First-principles data

Q: What does hybrid DFT (HSE06) give for Li2Mn(SO4)2 [P21/c]?
A: The formation enthalpy is -1.9 eV atom⁻¹.